DFT results

With r²SCAN, we obtain for Co4B3 (C2/c) a density of states within about 0.4 eV of the Fermi level of 0.750 states/eV per atom, a spin polarisation near the Fermi level of -52.89 % and a largest spin moment on one atom of 1.074 μB. With PBEsol, we obtain for CrTiCN (Cm) (+1.5% biaxial strain in the (001) plane, other dimensions held) a density of states within about 0.4 eV of the Fermi level of 0.376 states/eV per atom, a largest spin moment on one atom of 1.823 μB, an energy relative to the unstrained cell of 8.271 meV/atom and a mean in-plane stress, positive in tension of 9.774 GPa. With r²SCAN+rVV10, we obtain for Ga6Se2Te7 (C2/m) a density of states within about 0.4 eV of the Fermi level of 0.334 states/eV per atom. With LDA, we obtain for Zr4Bi5P3 (Pm) a density of states within about 0.4 eV of the Fermi level of 0.497 states/eV per atom. Calculations on NbPBr (P-6m2) with LAK yield a density of states within about 0.4 eV of the Fermi level of 0.618 states/eV per atom. With PBE+D3(BJ), we obtain for V2WMoS8 (Pmm2) (-0.8% biaxial strain in the (010) plane) (remark: doubtful) a density of states within about 0.4 eV of the Fermi level of 0.460 states/eV per atom. With r²SCAN+rVV10, we obtain for WTi2VO8 (Cmm2) a density of states within about 0.4 eV of the Fermi level of 0.305 states/eV per atom, a spin polarisation near the Fermi level of 73.88 % and a largest spin moment on one atom of 1.896 μB. With r²SCAN, we obtain for Ti4Pt3NiSi8 (Pm) (+1% uniaxial strain along [001]) a density of states within about 0.4 eV of the Fermi level of 0.527 states/eV per atom. Calculations on CuCoOS (Cm) with PBEsol yield a density of states within about 0.4 eV of the Fermi level of 0.791 states/eV per atom. Calculations on YCr5Fe7 (Imm2) (-2% equibiaxial strain in (001)) with rSCAN (remark: doubtful) yield a density of states within about 0.4 eV of the Fermi level of 0.849 states/eV per atom, a spin polarisation near the Fermi level of 0.65 % and a largest spin moment on one atom of 2.459 μB. With LDA, we obtain for Tl2Ba2CuO6 (I4/mmm) (+1.5% equibiaxial strain in (100)) (remark: doubtful) a density of states within about 0.4 eV of the Fermi level of 0.155 states/eV per atom. With PBEsol, we obtain for beta-Ag2Te (P21/c) (+1.6% equibiaxial strain in (010)) (remark: doubtful) a density of states within about 0.4 eV of the Fermi level of 0.097 states/eV per atom. Calculations on PtNi2GeSi2 (Pm) with vdW-DF-cx yield a density of states within about 0.4 eV of the Fermi level of 0.294 states/eV per atom. With revTPSS, we obtain for Pb3Si4Ge7 (Cm) a density of states within about 0.4 eV of the Fermi level of 0.119 states/eV per atom. With r²SCAN, we obtain for TaNb7N8 (Pmm2) (uniaxially strained by +3% along [010]) a density of states within about 0.4 eV of the Fermi level of 0.165 states/eV per atom, an energy relative to the unstrained cell of 16.93 meV/atom and a uniaxial stress, positive in tension of 17.51 GPa. With r²SCAN+rVV10, we obtain for Ta3Ru2Rh2Co5 (Pmm2) (-1.5% equibiaxial strain in (001)) a density of states within about 0.4 eV of the Fermi level of 0.844 states/eV per atom. With PBEsol, we obtain for W2Mo2Ge3Si5 (Pm) a density of states within about 0.4 eV of the Fermi level of 0.166 states/eV per atom. Calculations on VMo3S6Se2 (Pm) (on the lattice of TaMo3S6Se2) with LDA (remark: doubtful) yield a density of states within about 0.4 eV of the Fermi level of 0.256 states/eV per atom. With r²SCAN, we obtain for HfNb3O8 (P-42m) a density of states within about 0.4 eV of the Fermi level of 0.634 states/eV per atom. Calculations on ZrTi3S8 (C222) with r²SCAN yield a density of states within about 0.4 eV of the Fermi level of 0.129 states/eV per atom. With rev-vdW-DF2, we obtain for NiAuAg6In4 (Cm) (+2% biaxial strain in the (010) plane) a density of states within about 0.4 eV of the Fermi level of 0.364 states/eV per atom. With LDA, we obtain for Hf2NbTiO8 (P-42m) (+1.5% equibiaxial strain in (001)) (remark: doubtful) a density of states within about 0.4 eV of the Fermi level of 0.373 states/eV per atom. With PBE, we obtain for MgMn4S6 (R-3) a density of states within about 0.4 eV of the Fermi level of 0.548 states/eV per atom, a spin polarisation near the Fermi level of -3.06 % and a largest spin moment on one atom of 3.282 μB. With PBEsol, we obtain for Ru2CoIrSi8 (R3m) (under 12 GPa) a density of states within about 0.4 eV of the Fermi level of 0.372 states/eV per atom.